| Compound | Symmetry | Functional | Calculated Eg (with SOC) [eV] |
|---|---|---|---|
| Hg2TeSe | R3m, No. 160 | r²SCAN+rVV10 | 0.00 |
| Ni7IrPt4 | P-3m1, No. 164 | DFT (r2SCAN) | 0.00 |